Compound & System & Functional & Remark & Core-level Ru 3d5/2 binding-energy shift (relative to the substrate's own line) [eV] \\
\hline
pristine RuAl (110) facet & surface Ru atom (bonded to 6 Al and 4 Ru, and to Cl of the adsorbate; level with the adsorbate-free surface's top heavy atom; one of 4 alike) beside intact adsorbed TiCl4, coverage 1.00 per nm² & RPBE ΔSCF on r2SCAN+rVV10 geometries & its lab check passed, but had no case like this; partly dissociated, with a bond stretched by over 18%; at best metastable, as a reacted form is lower & -0.07 \\